Simulation summary

1. FeF₂ (001) [P4₂/mnm, no. 136], 7.1-Å-thick slab: GGA-PBE (remark: not the ground state) IP 4.20 eV
2. rhombohedral LaOF [R-3m, no. 166], neutral interstitial Cu atom, 24-atom supercell: r²SCAN net spin magnetisation per cell 1 Bohr magnetons, largest on-site spin moment 0.219 Bohr magnetons
3. NiPS3 [C2/m], neutral P-on-Ni antisite, 30-atom cell: PBE+D3(BJ) (remark: doubtful: the moment doesn't fit the electron count, so bands are partly filled on this k-mesh) net spin magnetisation per cell 1.304 Bohr magnetons, largest on-site spin moment 1.053 Bohr magnetons
4. In₃Ga₂As₄Sb [Imm2, no. 44]: MACE-MPA-0 (machine-learned potential) GH 22.48 GPa, Young's modulus E in the Hill approximation 58.84 GPa, VRH Poisson's ratio 0.309, Vickers hardness (empirical model) 3.395 GPa, polycrystalline longitudinal sound velocity 3.930 km/s, aggregate shear-wave velocity VS 2.067 km/s